Relaxed structures from a DFT study of Mg on Si's site at the Si core of the basal 90° Shockley partial in SiC (P63mc)

They can include metastable forms and reference structures, such as a clean host or a free molecule. Learned potentials proposed many of the starting structures, and made any amorphous part.

The defect in the dipole's cell (C448MgSi447, charge +1, net moment 1 μB), relaxed in r2SCAN:
896
Lattice="19.5527 -20.1928 -1.5565 17.7566 20.1928 1.5522 0 0 12.3107" pbc="T T T"
Si 8.975 -2.384 -0.185
C 8.89 -5.499 -0.063
C 17.565 -17.967 -0.001
Si 19.36 -17.344 0
C 19.446 -15.451 -0.004
Si 15.932 -14.796 -0.006
Si 21.236 -14.826 -0.007
C 15.965 -12.905 -0.007
C 21.278 -12.923 -0.011
Si 14.203 -12.27 -0.009
Si 19.507 -12.29 -0.01
Si 24.849 -12.315 -0.019
C 14.203 -10.398 -0.011
C 19.519 -10.397 -0.011
C 24.864 -10.402 -0.015
Si 12.429 -9.783 -0.014
Si 17.741 -9.766 -0.01
Si 23.083 -9.759 -0.013
Si 28.432 -9.77 -0.017
C 12.412 -7.911 -0.02
C 17.722 -7.872 -0.011
C 23.078 -7.845 -0.013
C 28.443 -7.839 -0.011
Si 8.882 -7.346 -0.036
Si 14.172 -7.28 -0.013
Si 19.491 -7.242 -0.012
Si 24.861 -7.203 -0.013
Si 30.238 -7.22 -0.014
C 14.133 -5.403 -0.011
C 19.442 -5.35 -0.012
C 24.837 -5.283 -0.011
C 30.267 -5.305 -0.012
Si 10.645 -4.883 -0.02
Si 5.407 -4.809 -0.02
Si 15.877 -4.748 -0.01
Si 21.206 -4.709 -0.016
Si 32.095 -4.714 -0.005
Si 26.629 -4.624 0.018
C 10.654 -3.053 -0.01
C 5.488 -2.923 -0.017
C 15.779 -2.856 -0.004
C 21.098 -2.81 -0.022
C 32.189 -2.828 -0.001
Si 13.992 -2.253 0
Si 3.787 -2.237 0.015
Si 19.273 -2.199 -0.014
Si 24.67 -2.128 -0.008
Si 30.423 -2.131 0.032
C 13.79 -0.366 0.024
C 19.072 -0.313 -0.012
C 35.992 -0.307 0.011
C 26.591 -2.664 0.06
C 4.05 -0.345 0.077
Si 5.929 0.243 0.126
Si 11.993 0.229 0.07
C 30.768 -0.337 0.16
Si 27.219 0.581 0.35
Si 9.406 0.205 1.202
C 8.072 -3.024 1.362
Si 25.107 0.545 1.381
C 8.967 2.095 1.413
C 20.223 -17.981 1.542
Si 22.033 -17.363 1.542
C 22.113 -15.467 1.533
C 16.796 -15.434 1.535
Si 23.914 -14.854 1.524
Si 18.578 -14.809 1.533
C 13.32 -12.879 1.532
C 18.618 -12.913 1.53
C 23.949 -12.941 1.522
Si 16.852 -12.282 1.53
Si 22.174 -12.298 1.527
C 11.548 -10.4 1.527
C 16.858 -10.398 1.528
C 22.189 -10.396 1.526
C 27.538 -10.414 1.522
Si 9.772 -9.797 1.522
Si 15.084 -9.773 1.528
Si 20.407 -9.764 1.528
Si 25.759 -9.761 1.524
C 9.765 -7.935 1.51
C 15.064 -7.891 1.525
C 20.393 -7.862 1.527
C 25.762 -7.836 1.526
Si 11.53 -7.319 1.525
Si 16.826 -7.256 1.527
Si 22.169 -7.228 1.526
Si 27.549 -7.199 1.53
C 6.256 -5.451 1.516
C 11.51 -5.46 1.528
C 16.777 -5.37 1.529
C 22.126 -5.329 1.525
C 27.557 -5.274 1.54
Si 8.029 -4.872 1.457
Si 13.244 -4.784 1.528
Si 18.53 -4.727 1.527
Si 23.899 -4.68 1.524
Si 29.387 -4.676 1.541
C 2.886 -2.87 1.546
C 13.171 -2.894 1.539
C 18.421 -2.832 1.527
C 23.796 -2.778 1.518
Si 6.371 -2.356 1.528
Si 11.398 -2.309 1.525
Si 16.615 -2.217 1.536
Si 21.952 -2.178 1.519
Si 33.121 -2.183 1.541
C 21.726 -0.292 1.508
Si 19.909 0.33 1.526
C 14.386 2.177 1.547
C 19.733 2.22 1.532
C 24.916 2.39 1.537
Si 5.176 2.795 1.547
Si 10.752 2.755 1.514
Si 16.156 2.82 1.541
Si 21.471 2.869 1.528
Si 31.851 2.893 1.549
C 5.243 4.696 1.537
C 10.687 4.657 1.53
C 16.069 4.71 1.538
C 21.398 4.751 1.536
Si 7.052 5.304 1.509
Si 12.468 5.312 1.538
Si 17.837 5.355 1.537
Si 23.143 5.415 1.542
C 7.074 7.226 1.527
C 12.443 7.222 1.54
C 17.798 7.249 1.54
C 23.117 7.289 1.542
C 28.42 7.34 1.55
Si 10.653 7.847 1.537
Si 16.012 7.867 1.541
Si 21.339 7.893 1.54
Si 26.648 7.931 1.546
C 10.657 9.765 1.542
C 16.007 9.761 1.544
C 21.327 9.769 1.54
C 26.641 9.787 1.536
Si 14.229 10.395 1.545
Si 19.556 10.398 1.543
Si 24.865 10.393 1.538
C 19.571 12.288 1.546
C 24.865 12.258 1.534
Si 16.04 12.925 1.55
Si 21.345 12.903 1.543
C 21.388 14.783 1.545
C 29.451 -2.785 1.557
Si 27.675 -2.109 1.593
C 11.158 -0.421 1.591
C 1.337 -0.318 1.56
C 16.402 -0.331 1.552
C 33.37 -0.288 1.554
Si 3.147 0.302 1.573
Si 14.575 0.284 1.579
Si 35.162 0.333 1.555
Si 29.964 0.384 1.564
C 3.346 2.193 1.556
C 30.076 2.288 1.568
Si 26.654 3.026 1.58
C 31.913 4.78 1.551
C 26.659 4.868 1.57
Si 28.422 5.483 1.554
C 14.252 12.3 1.55
C 16.095 14.819 1.555
Si 17.89 15.449 1.554
C 18.001 17.345 1.563
Si 16.251 17.99 1.563
C 28.175 -0.241 1.71
C 6.743 -0.521 1.761
C 8.276 -0.525 2.473
Si 8.808 -2.355 2.906
Si 8.882 -7.333 3.044
C 8.879 -5.474 3.02
Si 10.618 -4.827 3.049
Si 24.697 -2.126 3.031
C 24.439 -0.235 2.976
Si 22.567 0.366 3.032
Si 7.939 2.717 2.973
C 7.951 4.639 3.026
C 17.563 -17.966 3.079
Si 19.359 -17.342 3.079
C 19.444 -15.449 3.073
Si 15.943 -14.783 3.074
Si 21.235 -14.825 3.07
C 15.97 -12.899 3.071
C 21.277 -12.922 3.066
Si 14.205 -12.273 3.071
Si 19.506 -12.289 3.069
Si 24.851 -12.317 3.058
C 14.205 -10.401 3.068
C 19.518 -10.396 3.067
C 24.865 -10.403 3.063
Si 12.432 -9.786 3.065
Si 17.74 -9.767 3.068
Si 23.083 -9.761 3.065
Si 28.432 -9.769 3.063
C 12.419 -7.92 3.059
C 17.721 -7.874 3.067
C 23.077 -7.847 3.065
C 28.442 -7.838 3.071
Si 14.175 -7.28 3.063
Si 19.49 -7.243 3.066
Si 24.859 -7.207 3.064
Si 30.237 -7.22 3.077
C 14.136 -5.404 3.063
C 19.44 -5.351 3.066
C 24.836 -5.291 3.062
C 30.264 -5.304 3.09
Si 5.408 -4.814 3.066
Si 15.877 -4.745 3.068
Si 21.204 -4.71 3.063
Si 32.088 -4.706 3.08
Si 26.626 -4.633 3.067
C 5.494 -2.937 3.075
C 10.576 -2.934 3.055
C 15.776 -2.852 3.073
C 21.093 -2.814 3.058
C 32.175 -2.803 3.091
C 26.583 -2.691 3.064
Si 3.782 -2.247 3.085
Si 13.983 -2.247 3.082
Si 19.272 -2.2 3.065
Si 30.402 -2.135 3.095
C 13.706 -0.366 3.137
C 3.968 -0.349 3.116
C 19.065 -0.315 3.061
C 30.759 -0.251 3.109
C 36.005 -0.305 3.099
Si 5.762 0.241 3.15
Si 0.504 0.32 3.107
Si 17.256 0.311 3.078
Si 32.561 0.367 3.09
C 6.064 2.131 3.07
C 11.664 2.119 3.085
C 17.076 2.203 3.076
C 22.359 2.249 3.069
C 32.694 2.256 3.095
C 27.518 2.391 3.128
Si 13.455 2.78 3.087
Si 18.827 2.844 3.071
Si 24.067 2.941 3.084
Si 34.479 2.871 3.089
Si 29.279 3.009 3.082
C 13.378 4.678 3.078
C 18.743 4.729 3.074
C 24.028 4.808 3.091
C 29.291 4.855 3.089
Si 9.756 5.275 3.064
Si 15.157 5.333 3.079
Si 20.498 5.378 3.074
Si 31.065 5.441 3.085
Si 25.775 5.466 3.099
C 9.756 7.203 3.075
C 15.122 7.235 3.08
C 20.463 7.264 3.077
C 25.765 7.325 3.087
Si 7.975 7.857 3.069
Si 13.332 7.855 3.081
Si 18.681 7.879 3.078
Si 23.989 7.916 3.081
Si 29.308 7.933 3.085
C 13.332 9.76 3.084
C 18.671 9.765 3.081
C 23.981 9.778 3.077
Si 11.553 10.409 3.082
Si 16.897 10.397 3.083
Si 22.208 10.397 3.079
C 11.57 12.332 3.088
C 16.918 12.295 3.087
C 22.215 12.275 3.081
Si 13.369 12.939 3.09
Si 18.698 12.918 3.086
Si 23.988 12.875 3.073
C 13.415 14.837 3.097
C 18.752 14.807 3.091
Si 20.537 15.429 3.087
Si 15.224 15.461 3.095
C 15.33 17.359 3.103
Si 18.908 17.978 3.102
Si 11.823 0.22 3.186
Si 27.805 0.593 3.332
Si 8.338 0.214 4.295
C 8.057 -3.003 4.496
C 8.794 2.081 4.503
C 20.218 -17.98 4.618
Si 22.029 -17.361 4.618
C 22.111 -15.466 4.608
C 16.793 -15.436 4.614
Si 23.913 -14.852 4.599
Si 18.576 -14.811 4.613
C 13.317 -12.885 4.61
C 18.617 -12.914 4.609
C 23.949 -12.941 4.598
Si 16.852 -12.282 4.611
Si 22.174 -12.299 4.604
C 11.549 -10.402 4.603
C 16.857 -10.398 4.608
C 22.189 -10.396 4.604
C 27.537 -10.415 4.599
Si 9.772 -9.798 4.597
Si 15.083 -9.773 4.606
Si 20.407 -9.763 4.606
Si 25.759 -9.761 4.602
C 9.766 -7.938 4.583
C 15.063 -7.889 4.604
C 20.394 -7.86 4.605
C 25.76 -7.835 4.604
Si 11.529 -7.317 4.589
Si 16.825 -7.256 4.605
Si 22.17 -7.227 4.604
Si 27.545 -7.192 4.609
C 6.256 -5.458 4.598
C 11.509 -5.454 4.581
C 16.776 -5.37 4.606
C 22.13 -5.325 4.602
C 27.536 -5.254 4.619
Si 8.02 -4.863 4.556
Si 13.25 -4.795 4.602
Si 18.53 -4.727 4.605
Si 23.906 -4.675 4.598
Si 29.343 -4.627 4.615
C 2.889 -2.864 4.626
C 13.185 -2.916 4.61
C 18.421 -2.832 4.605
C 23.82 -2.765 4.585
C 29.339 -2.651 4.62
Si 11.417 -2.363 4.625
Si 6.375 -2.297 4.611
Si 16.617 -2.217 4.612
Si 21.958 -2.175 4.591
Si 33.125 -2.182 4.625
C 16.417 -0.331 4.618
C 21.716 -0.292 4.566
C 33.351 -0.287 4.637
Si 14.601 0.287 4.637
Si 19.903 0.33 4.592
Si 35.159 0.335 4.636
Si 25.13 0.409 4.564
Si 30.043 0.557 4.565
C 3.36 2.188 4.641
C 14.402 2.179 4.62
C 19.725 2.22 4.608
C 24.959 2.296 4.615
C 30.108 2.389 4.634
Si 10.683 2.682 4.598
Si 5.197 2.781 4.631
Si 16.164 2.823 4.616
Si 21.46 2.87 4.604
Si 31.888 2.939 4.632
C 10.654 4.616 4.61
C 5.25 4.686 4.618
C 16.074 4.712 4.616
C 21.393 4.753 4.612
C 31.926 4.806 4.627
C 26.657 4.851 4.638
Si 7.059 5.29 4.589
Si 12.451 5.292 4.615
Si 17.84 5.356 4.615
Si 23.133 5.428 4.616
Si 28.423 5.464 4.632
C 7.077 7.218 4.604
C 12.435 7.211 4.617
C 17.8 7.25 4.617
C 23.112 7.298 4.618
C 28.422 7.327 4.624
Si 10.651 7.848 4.614
Si 16.013 7.868 4.618
Si 21.335 7.897 4.617
Si 26.649 7.93 4.622
C 10.656 9.766 4.619
C 16.007 9.761 4.621
C 21.325 9.771 4.618
C 26.642 9.785 4.614
Si 14.23 10.398 4.623
Si 19.554 10.399 4.62
Si 24.866 10.395 4.615
C 14.252 12.304 4.628
C 19.57 12.287 4.624
C 24.866 12.262 4.611
Si 16.041 12.926 4.627
Si 21.344 12.902 4.621
C 16.096 14.821 4.632
C 21.387 14.781 4.624
Si 17.892 15.45 4.632
C 18.003 17.347 4.641
Si 16.254 17.992 4.642
Si 27.412 -2.09 4.653
C 6.592 -0.401 4.691
C 1.355 -0.318 4.655
C 26.959 -0.223 4.746
Si 3.176 0.297 4.675
Si 26.661 3.002 4.657
C 11.028 -0.533 4.835
C 9.485 -0.553 5.512
Si 8.975 -2.384 5.97
Si 21.235 -14.827 6.149
C 15.964 -12.906 6.148
C 21.278 -12.923 6.144
Si 14.201 -12.273 6.149
Si 19.507 -12.291 6.147
Si 24.849 -12.315 6.136
C 14.202 -10.4 6.144
C 19.518 -10.397 6.145
C 24.863 -10.402 6.14
Si 12.429 -9.784 6.142
Si 17.741 -9.766 6.145
Si 23.082 -9.76 6.143
Si 28.432 -9.77 6.139
C 12.412 -7.912 6.136
C 17.722 -7.872 6.144
C 23.076 -7.847 6.143
C 28.442 -7.839 6.144
Si 8.882 -7.346 6.12
Si 14.172 -7.28 6.143
Si 19.491 -7.242 6.144
Si 24.858 -7.207 6.143
Si 30.237 -7.22 6.14
C 8.89 -5.499 6.092
C 14.133 -5.403 6.145
C 19.442 -5.35 6.143
C 24.831 -5.289 6.145
C 30.262 -5.302 6.139
Si 10.645 -4.883 6.136
Si 5.407 -4.809 6.136
Si 15.877 -4.747 6.146
Si 21.206 -4.708 6.14
C 10.655 -3.053 6.146
C 5.489 -2.924 6.139
C 21.098 -2.809 6.135
Si 19.273 -2.199 6.143
Si 30.375 -2.126 6.145
C 19.073 -0.312 6.145
C 24.273 -0.26 6.077
C 30.629 -0.226 6.108
Si 22.507 0.358 6.111
C 11.691 2.12 6.141
C 22.348 2.249 6.137
Si 7.95 2.721 6.092
Si 24.054 2.953 6.134
C 7.955 4.643 6.126
C 24.024 4.815 6.146
Si 9.757 5.278 6.144
Si 7.975 7.856 6.146
C 17.558 -17.968 6.158
Si 19.356 -17.345 6.158
C 19.444 -15.452 6.152
Si 15.93 -14.797 6.154
Si 32.083 -4.7 6.152
Si 26.621 -4.635 6.174
C 15.78 -2.856 6.151
C 32.158 -2.79 6.153
C 26.569 -2.688 6.22
Si 13.992 -2.253 6.155
Si 3.788 -2.237 6.171
Si 24.656 -2.127 6.15
C 13.791 -0.366 6.179
C 4.052 -0.345 6.234
C 35.995 -0.305 6.172
Si 11.994 0.229 6.225
Si 0.49 0.321 6.181
Si 17.25 0.311 6.16
Si 32.507 0.37 6.16
C 6.095 2.14 6.187
C 17.074 2.203 6.158
C 32.682 2.255 6.17
C 27.505 2.382 6.203
Si 13.467 2.792 6.151
Si 18.827 2.842 6.151
Si 34.473 2.868 6.172
Si 29.261 2.972 6.192
C 13.383 4.685 6.154
C 18.743 4.728 6.154
C 29.284 4.833 6.17
Si 15.16 5.336 6.154
Si 20.498 5.377 6.153
Si 31.058 5.433 6.169
Si 25.772 5.468 6.166
C 9.757 7.206 6.152
C 15.124 7.236 6.156
C 20.463 7.264 6.156
C 25.765 7.326 6.161
Si 13.333 7.854 6.155
Si 18.681 7.879 6.157
Si 23.989 7.916 6.157
Si 29.308 7.932 6.16
C 13.333 9.758 6.159
C 18.671 9.765 6.159
C 23.981 9.778 6.154
Si 11.555 10.405 6.159
Si 16.897 10.397 6.161
Si 22.208 10.397 6.157
C 11.575 12.322 6.165
C 16.918 12.295 6.165
C 22.215 12.274 6.158
Si 13.37 12.941 6.167
Si 18.699 12.919 6.164
Si 23.989 12.872 6.153
C 13.417 14.843 6.173
C 18.753 14.809 6.169
Si 20.538 15.432 6.166
Si 15.225 15.462 6.172
C 15.33 17.361 6.18
Si 18.911 17.979 6.183
Si 5.93 0.243 6.282
Si 27.177 0.573 6.45
Si 9.406 0.204 7.357
C 8.072 -3.024 7.518
Si 25.08 0.565 7.534
Si 8.029 -4.872 7.612
C 8.967 2.094 7.569
C 20.219 -17.982 7.698
Si 22.03 -17.365 7.698
C 22.111 -15.468 7.689
C 16.791 -15.439 7.691
Si 23.913 -14.854 7.679
Si 18.572 -14.813 7.689
C 13.317 -12.885 7.687
C 18.616 -12.916 7.685
C 23.949 -12.942 7.678
Si 16.851 -12.283 7.687
Si 22.174 -12.299 7.682
C 11.547 -10.404 7.681
C 16.857 -10.398 7.683
C 22.189 -10.396 7.682
C 27.538 -10.414 7.677
Si 9.772 -9.798 7.677
Si 15.083 -9.774 7.683
Si 20.407 -9.764 7.683
Si 25.759 -9.762 7.679
C 9.765 -7.936 7.665
C 15.064 -7.891 7.68
C 20.393 -7.862 7.683
C 25.761 -7.838 7.681
Si 11.53 -7.32 7.681
Si 16.825 -7.256 7.683
Si 22.169 -7.229 7.682
Si 27.548 -7.201 7.687
C 6.256 -5.452 7.672
C 11.51 -5.46 7.684
C 16.777 -5.37 7.684
C 22.125 -5.329 7.681
C 27.555 -5.278 7.695
Si 13.244 -4.785 7.683
Si 18.53 -4.727 7.682
Si 23.898 -4.681 7.682
Si 29.384 -4.676 7.69
C 2.885 -2.87 7.701
C 13.171 -2.894 7.694
C 18.421 -2.832 7.683
C 23.794 -2.777 7.681
C 29.442 -2.782 7.691
Si 6.372 -2.356 7.683
Si 11.398 -2.309 7.68
Si 16.615 -2.217 7.692
Si 21.951 -2.177 7.679
Si 33.107 -2.18 7.705
Si 27.662 -2.132 7.727
C 11.158 -0.421 7.746
C 1.337 -0.318 7.718
C 16.402 -0.331 7.708
C 21.724 -0.29 7.673
C 33.33 -0.284 7.7
Si 3.146 0.302 7.73
Si 14.575 0.284 7.735
Si 19.907 0.331 7.686
Si 35.141 0.334 7.706
Si 29.931 0.394 7.706
C 3.345 2.193 7.713
C 14.386 2.177 7.703
C 19.732 2.221 7.689
C 30.065 2.288 7.714
C 24.902 2.406 7.684
Si 5.176 2.795 7.703
Si 10.752 2.755 7.67
Si 16.156 2.821 7.697
Si 21.469 2.871 7.684
Si 31.844 2.893 7.718
Si 26.638 3.045 7.706
C 5.243 4.695 7.693
C 10.687 4.657 7.685
C 16.07 4.71 7.694
C 21.398 4.752 7.692
C 31.909 4.778 7.706
C 26.655 4.877 7.712
Si 7.052 5.304 7.665
Si 12.468 5.312 7.693
Si 17.837 5.355 7.693
Si 23.142 5.416 7.697
Si 28.422 5.479 7.702
C 7.074 7.226 7.682
C 12.443 7.222 7.695
C 17.798 7.249 7.695
C 23.117 7.29 7.697
C 28.421 7.337 7.696
Si 10.653 7.847 7.693
Si 16.012 7.867 7.696
Si 21.339 7.894 7.695
Si 26.648 7.931 7.699
C 10.657 9.765 7.697
C 16.007 9.761 7.699
C 21.327 9.769 7.696
C 26.641 9.787 7.691
Si 14.229 10.396 7.7
Si 19.556 10.398 7.698
Si 24.865 10.393 7.693
C 14.251 12.303 7.704
C 19.571 12.288 7.701
C 24.865 12.257 7.69
Si 16.04 12.926 7.705
Si 21.346 12.903 7.698
C 16.095 14.821 7.71
C 21.388 14.783 7.701
Si 17.89 15.449 7.709
C 18 17.346 7.718
Si 16.25 17.992 7.72
C 28.145 -0.258 7.779
C 6.744 -0.521 7.917
C 8.277 -0.525 8.628
Si 8.808 -2.355 9.061
C 30.737 -0.315 9.124
C 24.463 -0.23 9.148
Si 7.939 2.717 9.128
C 17.555 -17.971 9.233
Si 19.35 -17.346 9.233
C 19.441 -15.452 9.228
Si 15.934 -14.787 9.23
Si 21.232 -14.826 9.225
C 15.97 -12.899 9.226
C 21.276 -12.923 9.222
Si 14.204 -12.276 9.226
Si 19.505 -12.291 9.224
Si 24.851 -12.317 9.214
C 14.204 -10.402 9.222
C 19.518 -10.397 9.223
C 24.865 -10.403 9.218
Si 12.431 -9.789 9.22
Si 17.74 -9.768 9.223
Si 23.083 -9.761 9.22
Si 28.432 -9.769 9.219
C 12.419 -7.922 9.214
C 17.721 -7.874 9.222
C 23.078 -7.846 9.22
C 28.442 -7.839 9.227
Si 8.882 -7.333 9.2
Si 14.174 -7.281 9.218
Si 19.49 -7.243 9.222
Si 24.86 -7.207 9.22
Si 30.237 -7.219 9.232
C 8.879 -5.475 9.175
C 14.136 -5.404 9.218
C 19.44 -5.352 9.221
C 24.838 -5.29 9.218
C 30.264 -5.303 9.242
Si 5.408 -4.814 9.221
Si 10.618 -4.827 9.204
Si 15.877 -4.746 9.223
Si 21.204 -4.71 9.219
Si 32.09 -4.711 9.237
Si 26.631 -4.635 9.226
C 5.494 -2.938 9.23
C 10.576 -2.934 9.21
C 15.776 -2.852 9.229
C 21.092 -2.814 9.216
C 32.179 -2.821 9.247
C 26.596 -2.685 9.225
Si 3.782 -2.247 9.24
Si 13.983 -2.247 9.238
Si 19.27 -2.2 9.222
Si 24.706 -2.13 9.191
Si 30.41 -2.125 9.226
C 19.063 -0.315 9.219
C 35.989 -0.306 9.248
Si 17.255 0.311 9.235
Si 22.566 0.371 9.195
C 6.064 2.13 9.226
C 11.664 2.119 9.241
C 17.077 2.203 9.232
C 22.361 2.252 9.226
Si 13.455 2.78 9.242
Si 18.828 2.845 9.227
Si 24.066 2.951 9.238
C 7.951 4.639 9.182
C 13.378 4.678 9.234
C 18.743 4.73 9.23
C 24.03 4.812 9.247
C 29.274 4.85 9.228
Si 9.756 5.275 9.22
Si 15.157 5.333 9.234
Si 20.499 5.378 9.231
Si 31.057 5.431 9.247
C 9.756 7.203 9.23
C 15.122 7.235 9.235
C 20.463 7.264 9.234
C 25.768 7.324 9.243
Si 7.975 7.856 9.225
Si 13.332 7.855 9.236
Si 18.681 7.879 9.234
Si 23.991 7.915 9.237
Si 29.308 7.928 9.238
C 13.332 9.761 9.238
C 18.672 9.765 9.236
C 23.981 9.777 9.233
Si 11.553 10.41 9.237
Si 16.897 10.397 9.238
Si 22.209 10.397 9.235
C 11.569 12.333 9.242
C 16.918 12.295 9.242
C 22.216 12.274 9.236
Si 13.368 12.942 9.242
Si 18.698 12.919 9.241
Si 23.989 12.875 9.229
C 13.412 14.842 9.245
C 18.752 14.808 9.246
Si 20.537 15.429 9.243
Si 15.221 15.463 9.249
C 13.706 -0.366 9.292
C 3.968 -0.349 9.272
Si 5.762 0.24 9.305
Si 11.823 0.22 9.341
Si 0.493 0.319 9.26
Si 32.474 0.347 9.253
Si 27.551 0.596 9.274
C 32.671 2.244 9.253
C 27.484 2.389 9.253
Si 34.454 2.861 9.25
Si 29.286 2.988 9.265
Si 25.778 5.465 9.255
C 15.321 17.363 9.254
Si 18.907 17.979 9.257
Si 8.338 0.214 10.45
C 9.765 -7.938 10.738
Si 11.529 -7.317 10.744
C 11.509 -5.454 10.736
Si 8.02 -4.863 10.711
C 8.057 -3.003 10.651
C 23.824 -2.765 10.74
Si 21.96 -2.177 10.747
C 21.719 -0.293 10.723
Si 19.903 0.33 10.749
Si 25.151 0.433 10.735
C 8.794 2.081 10.659
Si 7.059 5.29 10.744
C 20.218 -17.98 10.771
Si 22.028 -17.361 10.771
C 22.111 -15.466 10.763
C 16.792 -15.439 10.769
Si 23.913 -14.853 10.754
Si 18.573 -14.813 10.768
C 13.319 -12.883 10.767
C 18.616 -12.916 10.764
C 23.948 -12.941 10.753
Si 16.852 -12.282 10.764
Si 22.174 -12.299 10.759
C 11.548 -10.403 10.759
C 16.857 -10.398 10.763
C 22.189 -10.396 10.759
C 27.537 -10.415 10.754
Si 9.773 -9.799 10.752
Si 15.083 -9.773 10.761
Si 20.407 -9.763 10.761
Si 25.76 -9.761 10.757
C 15.063 -7.889 10.759
C 20.395 -7.86 10.76
C 25.762 -7.834 10.76
Si 16.825 -7.256 10.76
Si 22.171 -7.226 10.759
Si 27.547 -7.19 10.766
C 6.256 -5.458 10.753
C 16.776 -5.37 10.761
C 22.131 -5.325 10.757
C 27.543 -5.251 10.776
Si 13.25 -4.796 10.757
Si 18.53 -4.727 10.76
Si 23.909 -4.674 10.754
Si 29.356 -4.623 10.774
C 2.887 -2.864 10.781
C 13.185 -2.916 10.766
C 18.419 -2.833 10.761
C 29.37 -2.657 10.785
Si 11.417 -2.363 10.78
Si 6.375 -2.297 10.766
Si 16.616 -2.217 10.767
Si 33.122 -2.189 10.779
Si 27.471 -2.098 10.805
C 6.593 -0.402 10.846
C 1.35 -0.318 10.807
C 16.416 -0.331 10.773
C 33.332 -0.295 10.786
Si 3.172 0.297 10.829
Si 14.601 0.286 10.792
Si 35.133 0.33 10.786
Mg 29.827 0.399 10.842
C 3.359 2.187 10.795
C 14.402 2.179 10.776
C 19.728 2.22 10.764
C 24.965 2.303 10.773
C 30.066 2.457 10.795
Si 10.683 2.682 10.753
Si 5.196 2.78 10.786
Si 16.164 2.824 10.772
Si 21.464 2.872 10.763
Si 31.825 2.914 10.791
Si 26.669 2.999 10.826
C 10.654 4.616 10.765
C 5.25 4.685 10.773
C 16.074 4.712 10.771
C 21.395 4.754 10.769
C 26.663 4.845 10.793
C 31.927 4.803 10.785
Si 12.451 5.292 10.77
Si 17.84 5.357 10.77
Si 23.137 5.428 10.775
Si 28.43 5.459 10.79
C 7.077 7.218 10.76
C 12.435 7.211 10.772
C 17.8 7.25 10.773
C 23.114 7.297 10.775
C 28.423 7.325 10.779
Si 10.651 7.848 10.769
Si 16.013 7.868 10.773
Si 21.337 7.896 10.773
Si 26.652 7.928 10.779
C 10.657 9.766 10.774
C 16.007 9.761 10.776
C 21.326 9.77 10.773
C 26.642 9.783 10.769
Si 14.23 10.397 10.776
Si 19.555 10.399 10.776
Si 24.867 10.393 10.771
C 14.252 12.302 10.779
C 19.57 12.287 10.779
C 24.866 12.261 10.767
Si 16.04 12.927 10.781
Si 21.344 12.902 10.776
C 16.094 14.821 10.785
C 21.387 14.781 10.779
Si 17.89 15.45 10.786
C 17.999 17.348 10.794
Si 16.248 17.991 10.796
C 27.159 -0.19 10.876
C 11.028 -0.533 10.99
C 9.485 -0.553 11.668
C 24.298 -0.261 12.224
Si 7.95 2.721 12.247
Si 0.486 0.321 12.333
Si 17.249 0.311 12.315
Si 32.488 0.34 12.33
Si 22.519 0.356 12.262
C 6.094 2.14 12.342
C 11.691 2.12 12.296
C 17.074 2.203 12.313
C 22.357 2.247 12.294
C 32.675 2.241 12.324
Si 13.467 2.792 12.306
Si 18.828 2.842 12.307
Si 24.064 2.949 12.302
Si 34.458 2.86 12.322
Si 29.273 2.978 12.329
C 7.955 4.642 12.281
C 13.383 4.685 12.309
C 18.743 4.728 12.309
C 24.029 4.811 12.305
C 29.28 4.85 12.346
Si 9.757 5.278 12.299
Si 15.16 5.336 12.309
Si 20.499 5.377 12.309
Si 31.057 5.432 12.321
Si 25.781 5.46 12.328
C 9.757 7.206 12.307
C 15.124 7.236 12.311
C 20.463 7.264 12.311
C 25.768 7.32 12.318
Si 7.975 7.856 12.302
Si 13.333 7.854 12.31
Si 18.681 7.879 12.312
Si 23.992 7.914 12.314
Si 29.309 7.929 12.318
C 13.334 9.759 12.314
C 18.671 9.765 12.314
C 23.982 9.777 12.31
Si 11.555 10.405 12.314
Si 16.897 10.397 12.316
Si 22.209 10.396 12.312
C 11.575 12.321 12.32
C 16.917 12.295 12.32
C 22.216 12.274 12.313
Si 13.371 12.935 12.321
Si 18.698 12.919 12.319
Si 23.989 12.872 12.308
C 13.421 14.828 12.325
C 18.751 14.809 12.323
Si 20.537 15.432 12.321
Si 15.225 15.459 12.327
C 15.332 17.358 12.333
Si 18.908 17.979 12.337
C 27.51 2.389 12.377
